Calculated properties

[r2SCAN meta-GGA] MgSn(AsO4)2 in C2/m: hole mass (along b) = 0.92 m_e, hole mass (at 2° from the normal to the bc plane) = 6.5 m_e
[r2SCAN meta-GGA] AuScS2 in R3m: hole mass (in the ab plane) = 0.60 m_e, hole mass (along c) = 0.61 m_e
[r2SCAN+rVV10] C12H24AgI3S6 in C2/m: hole mass (along b) = 7.3 m_e, hole mass (at 10° from [10−1]) = 15 m_e, hole mass (at 25° from the normal to the ab plane) = 21 m_e
[r2SCAN+rVV10] S2 Te1 Y2 in #71: hole mass (along a) = 0.37 m_e, hole mass (along c) = 1.5 m_e, hole mass (along b) = 2.2 m_e
[r2SCAN+U] LiPbCrO4 in Imma: hole mass (along a) = 1.7 m_e, hole mass (along b) = 6.5 m_e
[r2SCAN+rVV10] Ac2 Br2 Ge1 in #164: hole mass (in the ab plane) = 0.79 m_e, hole mass (along c) = 40 m_e
[r2SCAN meta-GGA] AgBiOTe in P4/nmm: hole mass (in the ab plane) = 0.31 m_e, hole mass (along c) = 2.2 m_e
[r2SCAN+U] CrCmO₄ in #98: hole mass (in the ab plane) = 13 m_e, hole mass (along c) = 1.9 m_e